{"compound": "YCoSn₂", "space_group": "Cmcm", "method": "DFT-r2SCAN", "formation energy [eV/atom]": -0.40}